Calculated properties

We ran HSE06 ΔSCF on r2SCAN geometries on P on Ge's site next to Y on Ge's site in alpha-quartz GeO2 in P3121 (charge 0, atom: P with 4 O at 1.49 to 1.57 Å, part of the defect) (remark: such values missed their lab check, which had only other elements) and found that its ΔEB(P 2p) relative to P_Ge (q = +1) is -1.17 eV.
We ran HSE06 ΔSCF on r2SCAN geometries on a hafnium-for-gallium substitution in zinc-blende gallium phosphide (charge +1, atom: P with 4 Ga at 2.36 Å, 4.5 Å from the defect) (remark: such values missed their lab check, which had only other elements; one k-point can split like atoms by about 0.3 eV) and found that its P 2p core-level shift relative to the perfect crystal is 0.28 eV.